Relaxed structures from a DFT study of these cases:
- an In vacancy with added 3 H near the interface of amorphous HfO2 on amorphous In2O3
- an In vacancy near the interface of amorphous HfO2 on amorphous In2O3

They can include metastable forms and reference structures, such as a clean host or a free molecule. Learned potentials proposed many of the starting structures, and made any amorphous part.

A periodic cell (H3Hf40In51O158, charge +5, net moment 1 μB), relaxed in r2SCAN:
252
Lattice="11 0 0 0 11 0 0 0 26.2338" pbc="T T T"
O 9.527 7.107 0.172
Hf 7.702 8.163 0.185
Hf 5.755 5.367 0.319
In 1.873 5.616 0.444
O 5.804 9.396 0.351
O 10.985 4.566 0.491
O 4.037 6.302 0.491
O 1.001 0.88 0.59
In 9.756 0.201 0.666
O 7.679 0.965 0.752
O 2.742 3.645 1.012
O 2.714 9.786 1.041
In 4.016 8.231 1.209
In 0.758 2.891 1.432
In 5.784 0.282 1.5
O 8.651 9.36 1.597
O 3.882 1.278 1.688
O 6.878 7.024 1.744
In 10.799 8.248 1.803
In 7.884 2.856 1.905
O 1.685 7.217 1.913
O 9.835 1.947 1.998
O 5.716 4.436 2.091
In 2.16 0.16 2.468
In 4.244 3.039 2.795
O 6.255 1.958 2.892
O 1.106 4.718 2.988
O 0.301 10.09 2.994
O 4.306 7.567 3.2
In 7.382 8.825 3.188
O 1.419 1.951 3.292
O 8.339 4.368 3.264
In 6.678 5.683 3.45
O 5.792 10.168 3.387
O 10.052 7.279 3.539
In 2.492 6.371 3.631
In 10.212 5.202 3.696
In 10.366 1.376 3.921
O 3.63 4.524 4.262
O 2.781 10.48 4.506
O 7.061 7.326 4.62
In 6.242 0.886 4.714
In 1.663 3.533 4.718
O 8.572 9.567 4.704
O 4.247 1.985 4.789
O 10.443 3.318 4.838
In 4.303 8.912 4.834
O 8.405 1.35 4.915
In 0.917 9.472 4.915
O 2.298 7.891 5.142
O 6.594 4.773 5.451
In 9.15 7.664 5.48
O 0.073 0.452 5.617
O 1.347 5.455 5.621
In 8.371 3.412 5.706
O 9.316 5.577 5.734
In 4.951 3.589 5.929
O 5.114 10.614 6.113
In 3.094 0.737 6.185
In 9.159 10.692 6.233
O 4.616 7.472 6.407
O 6.498 2.194 6.528
O 10.613 8.908 6.464
O 1.934 2.539 6.561
In 6.454 6.602 6.617
In 2.826 6.414 6.774
In 10.843 5.081 7.073
O 7.889 7.974 7.224
In 0.275 1.584 7.531
O 9.722 3.285 7.513
O 4.368 4.8 7.522
O 1.681 10.812 7.729
In 5.742 0.528 7.897
O 9.529 0.504 8.044
O 3.96 1.627 8.065
O 1.662 4.93 8.226
O 7.533 5.299 8.394
O 10.599 6.777 8.373
O 2.154 7.596 8.361
In 0.558 9.02 8.39
In 2.923 3.368 8.536
In 8.674 7.204 8.943
O 4.448 10.22 9.106
O 5.53 7.152 9.154
In 8.673 3.638 9.333
In 5.708 5.038 9.347
O 6.894 1.173 9.446
O 1.327 2.105 9.419
In 3.754 8.341 9.398
In 2.717 0.381 9.601
O 9.822 9.193 9.627
O 7.008 9.513 9.579
In 8.773 0.185 9.941
In 0.992 5.983 9.852
H 6.134 7.394 9.878
O 4.251 3.859 10.191
O 10.286 4.645 10.191
O 1.873 9.559 10.284
O 6.256 9.568 10.537
O 9.388 2.044 10.694
O 7.054 3.677 10.781
In 5.497 2.074 10.89
O 8.037 7.351 10.902
O 3.227 7.091 11.048
In 0.291 2.97 11.096
O 3.617 1.275 11.3
O 1.654 4.66 11.532
O 0.377 7.132 11.47
H 6.293 4.841 11.616
In 9.726 8.438 11.64
O 5.809 5.71 11.682
O 8.863 10.374 11.943
In 3.663 5.233 11.961
In 1.945 8.457 12.045
O 6.715 1.272 12.345
In 8.193 2.814 12.445
H 5.392 8.877 12.382
O 0.828 1.615 12.743
In 7.266 6.837 12.766
O 10.082 3.757 12.904
In 10.942 5.59 12.875
In 2.894 2.183 13.063
O 4.443 3.561 13.078
O 6.018 8.728 13.104
O 0.241 9.168 13.202
In 7.219 10.548 13.315
In 10.313 0.002 13.43
O 9.285 7.109 13.364
O 3.266 8.954 13.557
O 9.139 1.631 13.998
O 3.773 6.032 14.052
O 7.133 3.601 14.211
O 1.518 3.919 14.184
O 6.282 6.306 14.519
O 3.602 0.937 14.569
Hf 0.05 2.664 14.61
O 8.835 9.599 14.603
O 0.619 6.456 14.655
Hf 5.279 4.302 14.81
Hf 4.462 7.947 14.836
In 2.205 10.387 14.772
O 0.475 0.573 15.149
Hf 10.339 8.073 15.12
O 6.841 0.435 15.167
Hf 2.264 5.468 15.448
Hf 7.884 2.279 15.641
O 9.616 3.645 15.675
O 6.313 8.558 15.691
O 1.126 8.866 15.696
O 3.515 3.875 15.882
O 9.075 6.482 16.129
O 3.825 9.695 16.104
Hf 4.853 0.661 16.226
O 5.823 2.63 16.242
O 3.289 7.151 16.279
Hf 7.109 6.793 16.405
Hf 8.051 10.153 16.517
O 9.136 0.865 16.598
O 0.861 2.528 16.579
O 5.676 5.335 16.66
O 9.793 9.036 16.906
Hf 9.332 4.757 17.308
O 1.676 5.079 17.329
Hf 0.071 0.897 17.441
Hf 2.267 8.591 17.375
O 7.985 3.248 17.51
O 6.234 10.873 17.5
O 3.523 1.153 17.592
O 7.311 8.456 17.57
Hf 2.524 3.169 17.661
Hf 6.197 4.009 18.034
O 1.256 10.349 17.986
O 0.715 7.479 18.062
O 7.594 5.678 18.208
O 4.364 3.421 18.541
O 10.567 4.507 18.779
O 8.487 10.276 18.785
O 1.444 1.729 18.946
Hf 10.153 8.694 18.947
O 10.013 1.632 19.041
O 3.154 9.124 19.16
Hf 6.489 9.783 19.164
Hf 1.193 5.863 19.333
Hf 2.861 0.209 19.436
O 5.773 7.963 19.436
O 3.12 6.336 19.516
O 2.098 3.946 19.615
O 8.925 7.406 19.752
O 4.909 10.824 19.929
O 6.08 4.535 20.059
Hf 0.182 2.995 20.157
Hf 7.091 6.49 20.214
Hf 8.91 0.63 20.445
O 10.494 10.065 20.358
Hf 4.059 3.717 20.524
O 0.387 7.563 20.525
Hf 3.977 7.722 20.506
O 7.173 1.859 20.585
O 3.603 1.761 20.814
O 7.166 10.318 21.058
O 0.258 4.988 21.151
O 8.421 5.204 21.193
O 1.915 10.805 21.239
O 9.546 2.535 21.355
O 5.425 6.694 21.481
Hf 5.597 0.854 21.572
Hf 7.441 3.558 21.812
Hf 9.854 6.593 21.831
Hf 0.83 9.17 21.774
O 1.05 2.534 22.002
O 3.159 4.77 21.96
O 7.767 7.625 21.971
O 2.72 8.132 22.012
O 5.349 2.916 22.133
O 9.263 0.203 22.411
O 9.976 8.581 22.62
Hf 2.461 1.143 22.844
O 4.237 10.972 22.756
Hf 8.029 9.605 22.893
Hf 1.283 4.501 22.996
O 0.657 6.547 23.111
O 6.442 4.854 23.155
Hf 10.193 1.856 23.323
Hf 6.412 6.868 23.357
O 6.748 0.394 23.534
O 8.168 2.829 23.506
Hf 4.414 4.448 23.598
O 6.145 8.901 23.641
O 2.997 2.874 23.816
O 9.233 6.309 23.837
O 1.137 9.102 23.826
O 0.789 0.661 23.852
O 4.494 6.499 23.889
O 10.727 3.737 24.019
Hf 2.587 7.364 23.979
O 2.473 5.261 24.494
Hf 4.992 10.335 24.564
Hf 10.462 7.91 24.657
O 8.581 9.057 24.788
O 3.13 0.502 24.868
O 3.488 8.935 24.961
O 9.315 1.192 25.07
Hf 7.382 1.804 25.059
In 9.428 4.876 25.386
O 6.848 6.609 25.379
O 5.043 3.857 25.451
Hf 1.7 10.229 25.523
O 1.239 7.323 25.558
O 5.482 1.088 25.66
In 3.606 2.26 25.911
O 7.764 3.76 26.182
O 10.854 9.5 26.22

A periodic cell (H3Hf40In51O158, charge +5, net moment 1 μB), relaxed in r2SCAN:
252
Lattice="11 0 0 0 11 0 0 0 26.2338" pbc="T T T"
O 10.822 9.488 -0.001
O 9.505 7.127 0.244
Hf 7.691 8.152 0.219
O 5.835 9.444 0.273
Hf 5.679 5.367 0.351
In 1.862 5.579 0.427
O 10.989 4.543 0.456
In 9.751 0.201 0.64
O 1.047 0.812 0.552
O 3.963 6.325 0.551
O 7.696 0.93 0.773
O 2.725 3.627 0.987
O 2.616 9.584 1.144
In 4.232 8.287 1.183
In 0.756 2.821 1.299
In 5.756 0.316 1.443
O 3.811 1.231 1.618
O 8.623 9.347 1.695
O 6.707 7.155 1.764
O 9.9 1.947 1.893
In 10.642 8.32 1.853
O 1.426 7.086 2.008
In 7.933 2.812 2.092
O 5.678 4.502 2.131
In 2.136 0.144 2.448
In 4.216 3.019 2.746
O 6.126 1.961 2.773
O 1.157 4.966 2.901
O 8.417 4.65 2.99
O 0.206 10.156 2.998
O 1.431 2.019 3.217
O 4.25 7.626 3.178
In 7.345 8.937 3.294
O 5.647 10.146 3.256
In 6.695 5.768 3.436
In 10.25 5.299 3.685
In 2.596 6.414 3.697
O 10.053 7.425 3.704
In 10.368 1.441 3.882
O 8.317 1.91 4.243
O 3.616 4.519 4.192
O 2.672 10.531 4.48
In 6.358 0.839 4.622
O 7.171 7.385 4.641
O 4.264 2.002 4.74
O 10.557 3.415 4.716
In 1.718 3.557 4.686
In 4.245 8.992 4.809
In 0.842 9.48 4.903
O 7.846 10.205 4.933
O 2.241 7.948 5.135
O 6.645 4.79 5.397
O 10.843 0.444 5.614
O 1.387 5.454 5.62
In 9.081 7.515 5.591
In 8.414 3.465 5.653
O 9.383 5.483 5.801
In 5.03 3.544 5.88
O 5.031 10.652 6.048
In 3.116 0.782 6.134
O 4.623 7.415 6.163
O 6.632 2.1 6.411
O 10.486 8.877 6.429
In 9.109 10.528 6.425
O 1.884 2.506 6.5
In 2.877 6.415 6.778
In 6.312 6.465 6.783
In 10.962 4.939 7.117
O 7.844 7.887 7.28
O 9.737 3.167 7.424
O 4.426 4.849 7.351
In 0.294 1.531 7.543
O 1.649 10.786 7.677
In 5.766 0.528 7.827
O 4.016 1.691 7.975
O 9.589 0.381 8.178
O 1.803 4.944 8.232
O 10.785 6.743 8.289
O 2.25 7.691 8.288
In 0.598 8.997 8.401
O 7.596 5.29 8.456
In 3.131 3.457 8.56
In 8.873 7.058 8.864
O 5.536 7.219 8.912
H 6.199 7.932 9.001
O 4.452 10.242 8.956
O 6.931 1.327 9.321
In 8.684 3.461 9.266
O 1.424 2.126 9.372
In 2.765 0.407 9.523
In 3.795 8.385 9.451
O 9.842 8.99 9.639
O 10.376 4.55 9.94
In 6.076 5.322 9.909
In 1.125 5.964 9.88
O 7.007 9.449 9.939
In 8.6 0.102 9.996
O 4.449 3.992 10.173
O 1.932 9.588 10.29
H 7.463 8.034 10.587
O 9.421 1.951 10.695
In 5.594 2.165 10.818
O 7.217 3.732 10.811
O 5.988 9.731 10.768
O 3.072 7.001 10.911
O 8.018 7.251 10.851
In 0.313 2.936 11.034
O 3.715 1.333 11.179
O 1.71 4.591 11.537
O 0.376 7.052 11.508
In 9.774 8.394 11.692
O 5.684 6.058 11.793
In 3.722 5.248 11.988
In 1.949 8.438 12.027
O 8.87 10.301 11.973
O 6.783 1.309 12.283
H 5.636 8.723 12.296
In 8.235 2.852 12.456
O 0.896 1.641 12.749
O 10.118 3.757 12.836
In 7.259 6.689 12.913
In 2.971 2.109 12.96
In 0.102 5.52 12.96
O 4.431 3.559 13.127
O 6.098 8.668 13.155
O 0.262 9.16 13.197
O 9.258 7.07 13.346
In 7.158 10.547 13.253
O 3.26 8.924 13.541
In 10.287 10.977 13.463
O 9.17 1.647 13.998
O 3.713 6.055 14.07
O 7.146 3.619 14.244
O 1.424 4.048 14.228
O 3.624 0.907 14.525
Hf 0.075 2.655 14.6
O 6.195 6.274 14.644
O 8.865 9.59 14.616
O 0.607 6.501 14.729
In 2.207 10.37 14.748
Hf 4.47 7.93 14.823
Hf 5.268 4.264 14.863
O 6.847 0.417 15.132
O 0.488 0.566 15.143
Hf 10.32 8.073 15.157
Hf 2.263 5.493 15.501
Hf 7.891 2.26 15.634
O 9.629 3.629 15.67
O 6.34 8.551 15.707
O 1.107 8.891 15.722
O 3.483 3.865 15.9
O 9.02 6.46 16.14
O 3.826 9.691 16.088
Hf 4.848 0.639 16.215
O 5.818 2.602 16.243
O 3.315 7.166 16.312
Hf 7.067 6.765 16.494
Hf 8.041 10.125 16.507
O 9.138 0.835 16.593
O 0.872 2.518 16.576
O 5.652 5.279 16.754
O 9.774 8.996 16.938
Hf 9.333 4.735 17.306
Hf 0.072 0.888 17.438
O 1.689 5.08 17.38
Hf 2.266 8.601 17.383
O 7.996 3.222 17.504
O 6.238 10.871 17.487
O 3.509 1.13 17.575
O 7.284 8.452 17.597
Hf 2.524 3.156 17.677
O 1.245 10.343 18.019
Hf 6.211 3.955 18.09
O 0.728 7.48 18.096
O 7.605 5.64 18.26
O 4.365 3.374 18.568
O 10.565 4.497 18.788
O 8.482 10.263 18.796
O 10.013 1.614 19.042
O 1.443 1.723 18.951
Hf 10.151 8.68 18.977
O 3.166 9.107 19.17
Hf 6.481 9.777 19.162
Hf 2.86 0.199 19.439
Hf 1.199 5.854 19.36
O 5.78 7.951 19.477
O 2.093 3.931 19.641
O 3.128 6.307 19.577
O 8.933 7.385 19.789
O 4.908 10.833 19.918
O 6.068 4.521 20.098
Hf 0.175 2.982 20.16
Hf 7.089 6.475 20.25
Hf 8.901 0.611 20.444
O 10.479 10.049 20.391
Hf 4.044 3.703 20.543
Hf 3.982 7.712 20.54
O 7.163 1.851 20.579
O 0.389 7.554 20.567
O 3.588 1.747 20.83
O 7.157 10.3 21.059
O 0.251 4.981 21.173
O 8.417 5.188 21.233
O 1.913 10.777 21.236
O 9.537 2.52 21.354
O 5.427 6.681 21.526
Hf 5.596 0.841 21.577
Hf 7.437 3.536 21.83
Hf 0.824 9.16 21.809
Hf 9.848 6.583 21.861
O 1.046 2.521 22.005
O 3.152 4.751 21.994
O 7.777 7.601 22.003
O 2.72 8.109 22.05
O 5.343 2.897 22.151
O 9.239 0.189 22.412
O 9.975 8.567 22.665
O 4.221 10.945 22.736
Hf 2.444 1.111 22.841
Hf 8.012 9.597 22.907
Hf 1.269 4.481 23.009
O 6.443 4.827 23.189
O 0.631 6.52 23.169
Hf 10.188 1.826 23.312
Hf 6.432 6.84 23.397
O 6.732 0.368 23.523
O 8.167 2.813 23.522
Hf 4.417 4.422 23.612
O 6.128 8.872 23.626
O 0.771 0.614 23.81
O 2.993 2.837 23.833
O 9.205 6.291 23.893
O 4.509 6.465 23.945
O 1.145 9.058 23.861
O 10.721 3.704 24.026
Hf 2.6 7.339 24.011
O 2.463 5.241 24.509
Hf 5.008 10.338 24.529
Hf 10.449 7.881 24.694
O 8.556 9.036 24.81
O 3.117 0.428 24.876
O 3.521 8.896 25.003
O 9.322 1.182 25.062
Hf 7.397 1.833 25.12
In 9.387 4.797 25.391
O 6.835 6.591 25.438
O 5.006 3.855 25.483
O 5.48 1.107 25.624
O 1.259 7.34 25.617
Hf 1.73 10.124 25.574
In 3.582 2.221 25.883
O 7.766 3.678 26.225

A periodic cell (H3Hf40In51O158, charge +5, net moment 1 μB), relaxed in r2SCAN:
252
Lattice="11 0 0 0 11 0 0 0 26.2338" pbc="T T T"
O 7.759 3.701 0.003
O 9.52 7.143 0.243
Hf 7.707 8.162 0.209
Hf 5.695 5.335 0.333
O 5.854 9.453 0.281
O 10.988 4.535 0.448
In 1.859 5.56 0.389
O 1.063 0.828 0.545
In 9.75 0.203 0.636
O 3.972 6.288 0.574
O 7.699 0.95 0.775
O 2.736 3.617 0.987
In 4.199 8.296 1.069
O 2.586 9.589 1.142
In 0.761 2.826 1.304
In 5.769 0.322 1.443
O 3.822 1.22 1.617
O 8.639 9.38 1.688
O 6.804 7.181 1.797
In 10.642 8.331 1.834
O 9.91 1.946 1.891
O 1.422 7.089 1.951
In 7.953 2.827 2.087
O 5.71 4.514 2.136
In 2.145 0.148 2.45
In 4.221 3.018 2.722
O 6.14 1.983 2.772
O 1.196 4.975 2.899
O 0.208 10.179 2.996
O 8.473 4.621 3.09
O 4.303 7.679 3.09
O 1.454 2.027 3.222
In 7.343 8.939 3.273
O 5.662 10.182 3.286
In 6.755 5.781 3.422
In 2.694 6.414 3.558
In 10.324 5.348 3.749
O 10.108 7.473 3.731
In 10.392 1.428 3.87
O 3.631 4.529 4.174
O 8.337 1.874 4.256
O 2.674 10.512 4.498
In 6.373 0.845 4.609
O 7.191 7.4 4.644
O 4.26 1.997 4.734
O 10.564 3.409 4.696
In 1.718 3.574 4.692
In 4.259 8.995 4.77
In 0.848 9.413 4.861
O 2.263 7.889 5.006
O 7.841 10.186 4.951
O 6.672 4.813 5.382
O 10.893 0.461 5.616
In 8.459 3.512 5.577
O 1.317 5.428 5.647
In 9.073 7.553 5.6
In 5.032 3.595 5.793
O 9.411 5.526 5.842
In 3.104 0.784 6.142
O 4.643 7.397 6.092
O 5.017 10.662 6.107
O 6.624 2.152 6.375
O 10.499 8.897 6.425
In 9.141 10.574 6.393
O 1.926 2.545 6.525
In 2.862 6.421 6.683
In 6.323 6.472 6.779
In 10.954 4.973 7.211
O 4.409 4.85 7.29
O 7.835 7.917 7.297
O 9.72 3.173 7.394
In 0.294 1.572 7.532
O 1.663 10.841 7.716
In 5.821 0.675 7.752
O 2.297 7.908 7.996
O 3.989 1.644 8.065
O 9.605 0.391 8.17
O 1.849 5.051 8.26
O 10.81 6.812 8.376
In 0.575 9.023 8.399
In 3.134 3.492 8.508
O 7.582 5.329 8.451
In 8.866 7.106 8.88
O 5.501 7.268 8.907
H 6.142 8.004 8.938
O 4.521 10.227 9.121
In 8.663 3.438 9.238
O 6.935 1.295 9.338
O 1.4 2.181 9.368
In 3.685 8.297 9.395
In 2.686 0.462 9.559
O 9.834 9.039 9.691
O 10.387 4.506 9.833
In 6.099 5.361 9.937
In 8.677 0.087 10.024
In 1.071 5.898 9.965
O 7.006 9.543 9.957
H 5.014 10.288 9.961
O 4.453 4.019 10.14
O 1.957 9.559 10.25
O 9.415 1.955 10.689
H 7.329 7.899 10.662
In 5.58 2.238 10.809
O 7.227 3.74 10.792
O 2.951 6.958 10.825
O 7.985 7.208 10.856
O 6.183 9.629 11.007
In 0.3 2.932 11.064
O 3.737 1.307 11.182
O 1.697 4.555 11.56
O 0.319 7.027 11.56
O 5.649 6.086 11.789
In 9.717 8.386 11.75
In 3.695 5.279 11.995
In 1.903 8.428 12.026
O 8.804 10.295 12.022
O 6.728 1.335 12.269
In 8.217 2.836 12.463
O 0.938 1.666 12.757
O 10.101 3.754 12.8
In 2.987 2.147 12.961
In 0.034 5.528 13.045
In 7.152 6.795 12.995
O 4.435 3.614 13.138
O 0.227 9.159 13.181
In 6.959 10.496 13.159
O 9.204 7.04 13.371
O 6.06 8.625 13.38
O 3.21 9.057 13.462
In 10.166 10.904 13.575
O 3.508 6.25 13.929
O 9.187 1.662 13.997
O 1.407 4.072 14.235
O 7.164 3.562 14.255
O 3.627 0.949 14.53
Hf 0.09 2.644 14.588
O 6.085 6.203 14.683
Hf 4.441 8.001 14.696
O 8.878 9.514 14.657
In 2.181 10.413 14.724
O 0.539 6.456 14.827
Hf 5.323 4.189 14.915
O 6.852 0.387 15.094
O 0.462 0.557 15.146
Hf 10.302 8.048 15.219
Hf 2.282 5.524 15.488
Hf 7.914 2.201 15.648
O 6.353 8.57 15.631
O 9.642 3.615 15.666
O 1.114 8.885 15.699
O 3.491 3.884 15.876
O 3.818 9.698 16.031
Hf 4.853 0.611 16.199
O 8.951 6.455 16.155
O 5.838 2.561 16.263
O 3.367 7.163 16.301
Hf 7.003 6.772 16.539
Hf 8.007 10.05 16.496
O 9.133 0.777 16.585
O 0.892 2.495 16.562
O 5.667 5.21 16.802
O 9.786 8.987 16.975
Hf 9.323 4.728 17.291
Hf 2.287 8.581 17.342
Hf 0.075 0.87 17.43
O 1.719 5.079 17.38
O 8.02 3.192 17.508
O 6.237 10.839 17.473
O 3.523 1.121 17.564
O 7.29 8.41 17.643
Hf 2.532 3.154 17.661
O 1.279 10.345 17.991
Hf 6.242 3.907 18.133
O 0.74 7.476 18.084
O 7.607 5.611 18.295
O 4.371 3.358 18.568
O 10.572 4.491 18.767
O 8.485 10.257 18.819
O 1.446 1.714 18.94
O 10.014 1.603 19.034
Hf 10.149 8.659 18.989
Hf 6.5 9.743 19.145
O 3.17 9.079 19.151
Hf 1.208 5.845 19.34
Hf 2.864 0.18 19.407
O 5.779 7.928 19.506
O 2.089 3.916 19.635
O 3.143 6.265 19.598
O 8.977 7.337 19.843
O 4.909 10.82 19.89
Hf 0.173 2.974 20.141
O 6.066 4.507 20.124
Hf 7.094 6.461 20.252
Hf 8.9 0.603 20.435
O 10.495 10.043 20.385
Hf 4.035 3.704 20.534
Hf 3.984 7.694 20.535
O 7.162 1.854 20.566
O 0.422 7.552 20.561
O 3.597 1.738 20.82
O 7.144 10.299 21.063
O 0.248 4.976 21.161
O 1.93 10.767 21.224
O 8.407 5.179 21.263
O 9.538 2.515 21.35
Hf 5.585 0.835 21.534
O 5.426 6.657 21.544
Hf 7.43 3.527 21.839
Hf 9.854 6.581 21.841
Hf 0.836 9.155 21.797
O 1.048 2.512 21.995
O 3.148 4.744 21.998
O 7.773 7.605 22.006
O 2.74 8.108 22.057
O 5.338 2.891 22.153
O 9.242 0.183 22.406
O 9.985 8.562 22.655
O 4.239 10.938 22.727
Hf 2.452 1.104 22.821
Hf 8.015 9.591 22.9
Hf 1.267 4.478 22.991
O 6.447 4.811 23.223
O 0.638 6.516 23.163
Hf 10.195 1.818 23.3
Hf 6.435 6.83 23.395
O 6.749 0.361 23.546
O 8.179 2.815 23.53
Hf 4.418 4.41 23.606
O 6.137 8.862 23.644
O 0.781 0.609 23.805
O 2.994 2.824 23.831
O 9.207 6.294 23.896
O 1.161 9.056 23.854
O 10.728 3.695 24.019
O 4.512 6.452 23.963
Hf 2.607 7.333 24
O 2.46 5.231 24.501
Hf 5.026 10.347 24.516
Hf 10.456 7.88 24.681
O 8.576 9.042 24.803
O 3.13 0.413 24.858
O 3.537 8.878 25.035
O 9.328 1.183 25.061
Hf 7.399 1.822 25.109
In 9.392 4.781 25.367
O 5.001 3.834 25.484
O 6.827 6.604 25.454
O 5.481 1.106 25.627
O 1.266 7.336 25.605
Hf 1.724 10.136 25.559
In 3.572 2.204 25.873
O 10.828 9.499 26.222

A periodic cell (H3Hf40In51O158, charge +5, net moment 1 μB), relaxed in r2SCAN:
252
Lattice="11 0 0 0 11 0 0 0 26.2338" pbc="T T T"
O 10.853 9.471 0.005
Hf 7.713 8.165 0.207
Hf 5.625 5.369 0.322
O 9.51 7.141 0.256
O 5.844 9.465 0.261
O 10.983 4.513 0.431
In 1.851 5.569 0.411
In 9.767 0.192 0.62
O 1.061 0.777 0.562
O 3.939 6.356 0.589
O 7.699 0.915 0.756
O 2.716 3.614 0.979
O 2.71 9.538 1.177
In 0.751 2.799 1.309
In 4.367 8.266 1.33
In 5.745 0.325 1.415
O 3.792 1.22 1.603
O 8.64 9.367 1.69
O 6.624 7.282 1.777
O 9.883 1.938 1.893
In 10.64 8.315 1.861
O 1.414 7.068 1.997
In 7.916 2.852 2.067
O 5.643 4.551 2.122
In 2.143 0.116 2.455
O 6.099 1.988 2.712
In 4.186 3.026 2.698
O 1.118 4.936 2.879
O 8.342 4.719 2.955
O 0.244 10.113 3.013
O 1.412 1.987 3.229
O 4.312 7.522 3.319
In 7.357 9.012 3.295
O 5.6 10.151 3.254
In 6.619 5.864 3.433
In 10.203 5.274 3.65
In 2.545 6.394 3.674
O 10.018 7.397 3.68
In 10.299 1.437 3.888
O 8.253 2.009 4.214
O 3.563 4.501 4.164
O 2.709 10.517 4.514
In 6.329 0.906 4.589
O 7.126 7.477 4.648
O 4.289 1.998 4.728
O 10.517 3.402 4.689
In 1.658 3.545 4.682
In 4.253 8.98 4.88
In 0.863 9.505 4.941
O 7.857 10.335 4.883
O 2.238 7.923 5.116
O 6.581 4.936 5.423
O 10.795 0.436 5.608
O 1.289 5.449 5.59
In 9.076 7.489 5.56
In 8.351 3.519 5.674
In 4.975 3.655 5.771
O 9.345 5.465 5.775
O 5.066 10.693 6.124
In 3.132 0.794 6.159
O 6.593 2.229 6.388
O 10.507 8.851 6.42
In 9.081 10.439 6.449
O 1.913 2.518 6.5
O 4.527 7.631 6.506
In 2.754 6.417 6.744
In 6.278 6.582 6.886
In 10.885 4.971 7.151
O 7.882 8.014 7.206
O 4.274 4.851 7.265
O 9.729 3.154 7.412
In 0.284 1.542 7.504
O 1.672 10.806 7.64
In 5.835 0.702 7.777
O 3.976 1.603 8.098
O 9.628 0.341 8.166
O 1.752 4.963 8.216
O 10.681 6.758 8.324
O 2.163 7.741 8.264
In 0.531 9.059 8.446
In 3.109 3.465 8.525
O 7.689 5.267 8.461
O 5.747 7.062 8.938
In 8.747 7.155 8.871
In 4.003 8.059 9.089
O 4.385 10.12 9.197
O 6.95 1.35 9.334
In 8.707 3.489 9.279
O 1.406 2.159 9.357
In 2.653 0.418 9.58
O 9.734 9.005 9.652
In 1.065 5.974 9.865
O 6.957 9.749 9.933
In 8.706 0.113 10.017
O 10.408 4.519 9.955
In 6.116 5.302 9.953
H 4.925 10.131 10.022
O 4.443 3.967 10.15
O 1.514 9.807 10.303
H 7.147 7.837 10.601
O 9.439 1.963 10.708
In 5.578 2.209 10.832
O 7.234 3.72 10.828
O 3.041 7.094 10.788
O 7.898 7.283 10.881
O 6.191 9.796 11.019
In 0.335 2.939 11.055
O 3.732 1.257 11.252
O 1.717 4.637 11.532
O 0.313 7.06 11.489
In 9.687 8.388 11.709
O 5.668 6.024 11.842
In 1.87 8.501 11.851
In 3.685 5.383 11.99
O 8.867 10.324 12.005
O 6.738 1.353 12.318
In 8.25 2.845 12.472
O 0.939 1.653 12.764
O 10.144 3.758 12.847
H 3.882 9.923 12.835
In 2.984 2.224 12.985
In 0.099 5.537 12.954
In 7.133 6.835 12.996
O 4.402 3.715 13.185
O 0.256 9.112 13.195
In 7.058 10.498 13.171
O 9.194 7.069 13.349
O 3.286 9.293 13.274
O 6.011 8.679 13.386
In 10.256 10.928 13.498
O 3.339 6.499 13.851
O 9.219 1.65 13.998
O 1.5 4.037 14.204
O 7.213 3.583 14.278
O 3.655 0.958 14.515
Hf 0.112 2.667 14.579
O 8.904 9.547 14.622
O 5.988 6.247 14.693
Hf 4.495 7.992 14.733
O 0.489 6.381 14.818
In 2.185 10.479 14.826
Hf 5.374 4.166 14.932
O 6.893 0.382 15.104
Hf 10.339 8.052 15.145
O 0.452 0.559 15.158
Hf 2.287 5.546 15.462
O 1.221 8.806 15.627
Hf 7.962 2.188 15.651
O 9.677 3.6 15.684
O 6.408 8.557 15.662
O 3.527 3.936 15.881
O 3.868 9.674 15.948
O 8.943 6.437 16.132
Hf 4.914 0.619 16.189
O 5.872 2.536 16.264
O 3.455 7.129 16.336
O 0.942 2.496 16.547
Hf 8.057 10.041 16.485
O 9.162 0.773 16.6
Hf 7.024 6.755 16.552
O 5.736 5.162 16.801
O 9.843 8.972 16.927
Hf 9.343 4.73 17.29
Hf 0.114 0.88 17.426
O 1.72 5.098 17.352
Hf 2.317 8.534 17.355
O 3.565 1.118 17.537
O 8.056 3.179 17.515
O 6.257 10.808 17.466
Hf 2.563 3.179 17.647
O 7.345 8.395 17.646
O 1.357 10.352 17.894
O 0.76 7.483 18.086
Hf 6.287 3.884 18.162
O 7.633 5.6 18.313
O 4.401 3.352 18.565
O 10.595 4.492 18.762
O 8.516 10.241 18.799
O 1.481 1.712 18.927
O 10.048 1.597 19.03
Hf 10.146 8.649 18.976
O 3.202 9.078 19.129
Hf 6.524 9.724 19.141
Hf 1.218 5.845 19.347
Hf 2.902 0.178 19.389
O 5.796 7.909 19.486
O 2.116 3.925 19.614
O 3.147 6.292 19.578
O 8.977 7.34 19.841
O 4.936 10.798 19.892
Hf 0.199 2.969 20.137
O 6.079 4.5 20.139
Hf 7.104 6.454 20.271
Hf 8.919 0.597 20.42
O 10.525 10.035 20.355
O 7.175 1.843 20.546
Hf 4.054 3.679 20.536
Hf 4.001 7.696 20.538
O 0.423 7.544 20.561
O 3.619 1.721 20.802
O 7.171 10.28 21.047
O 0.272 4.97 21.155
O 1.956 10.746 21.196
O 9.554 2.505 21.335
O 8.43 5.165 21.262
Hf 5.61 0.812 21.549
O 5.434 6.668 21.554
Hf 7.448 3.512 21.832
Hf 9.868 6.571 21.849
Hf 0.849 9.153 21.802
O 1.075 2.511 21.972
O 3.169 4.735 21.99
O 7.785 7.587 22.011
O 2.738 8.088 22.05
O 5.354 2.867 22.154
O 9.25 0.168 22.382
O 9.991 8.555 22.655
O 4.242 10.931 22.724
Hf 2.456 1.082 22.812
Hf 8.022 9.582 22.896
Hf 1.283 4.463 22.994
O 6.458 4.796 23.209
O 0.634 6.495 23.172
Hf 10.203 1.8 23.285
Hf 6.459 6.812 23.415
O 6.755 0.339 23.516
O 8.185 2.79 23.517
Hf 4.431 4.39 23.603
O 6.15 8.843 23.642
O 0.772 0.581 23.737
O 2.995 2.809 23.819
O 9.201 6.287 23.9
O 1.16 9.035 23.86
O 10.735 3.678 24
O 4.539 6.423 23.991
Hf 2.622 7.317 24.005
O 2.467 5.219 24.505
Hf 5.014 10.313 24.522
Hf 10.462 7.873 24.688
O 8.581 9.042 24.808
O 3.102 0.391 24.865
O 9.342 1.157 25.042
O 3.539 8.879 24.963
Hf 7.407 1.795 25.103
In 9.386 4.752 25.352
O 4.974 3.839 25.492
O 6.851 6.579 25.471
O 5.47 1.106 25.596
O 1.28 7.343 25.614
Hf 1.784 10.042 25.606
In 3.554 2.191 25.862
O 7.771 3.647 26.202
